| compound | symmetry | case | functional | remark | result |
|---|---|---|---|---|---|
| wurtzite ZnO | P6_3mc | silicon-on-zinc substitution adjacent to an indium-on-zinc substitution | PBE0 | - | binding energy (positive means attraction) for In_Zn[+1] + Si_Zn[+2] ⇌ (In_Zn–Si_Zn)[+3] -0.94 eV |
| zinc-blende InP | F-43m | O on P's site next to Se on P's site | HSE06 | - | binding energy (positive means attraction) for O_P[+1] + Se_P[+1] ⇌ (O_P–Se_P)[+2] -0.18 eV |
| Si2N2O | Cmc2_1 | vacancy on the oxygen sublattice adjacent to a vacancy on the oxygen sublattice | PBE0 | - | binding energy (positive means attraction) for V_O[0] + V_O[+2] ⇌ (V_O–V_O)[+2] 0.05 eV; binding energy (positive means attraction) for V_O[0] + V_O[0] ⇌ (V_O–V_O)[0] 0.13 eV; binding energy (positive means attraction) for V_O[-1] + V_O[0] ⇌ (V_O–V_O)[-1] 0.66 eV; binding energy (positive means attraction) for V_O[-1] + V_O[-1] ⇌ (V_O–V_O)[-2] 0.49 eV |
| diamond cubic Si | Fd-3m | Ge on Si's site next to interstitial Si | HSE06 | - | binding energy (positive means attraction) for Ge_Si[0] + Si_i[+2] ⇌ (Ge_Si–Si_i)[+2] 0.02 eV; binding energy (positive means attraction) for Ge_Si[0] + Si_i[0] ⇌ (Ge_Si–Si_i)[0] 0.09 eV; binding energy (positive means attraction) for Ge_Si[0] + Si_i[-1] ⇌ (Ge_Si–Si_i)[-1] 0.06 eV |
| c-In2O3 | - | zinc-on-indium substitution adjacent to a silicon-on-indium substitution | HSE06 | the host may rearrange around Si_In–Zn_In(+2); the host may rearrange around Zn_In(+1) | binding energy (positive means attraction) for Si_In[+1] + Zn_In[+1] ⇌ (Si_In–Zn_In)[+2] 0.50 eV |
| β-Si3N4 | - | interstitial oxygen adjacent to a magnesium-on-silicon substitution | r2SCAN | Mg_Si–O_i can rearrange into a lower defect | binding energy (positive means attraction) for Mg_Si[-1] + O_i[0] ⇌ (Mg_Si–O_i)[-1] 0.95 eV; binding energy (positive means attraction) for Mg_Si[-2] + O_i[0] ⇌ (Mg_Si–O_i)[-2] 0.69 eV |
| 4H-SiC | - | interstitial nitrogen adjacent to carbon on the silicon site | HSE06 | C_Si–N_i(0) can rearrange into a lower defect; C_Si–N_i can rearrange into a lower defect; N_i can rearrange into a lower defect | binding energy (positive means attraction) for EF at midgap 1.86 eV; binding energy (positive means attraction) for neutral defects 1.86 eV |
| ZrSiO4 | I41/amd | La on Zr's site next to a vacancy of O | r2SCAN | - | binding energy (positive means attraction) for La_Zr[-1] + V_O[+2] ⇌ (La_Zr–V_O)[+1] 1.29 eV; binding energy (positive means attraction) for La_Zr[-1] + V_O[0] ⇌ (La_Zr–V_O)[-1] 0.59 eV; binding energy (positive means attraction) for La_Zr[-1] + V_O[-1] ⇌ (La_Zr–V_O)[-2] 0.28 eV |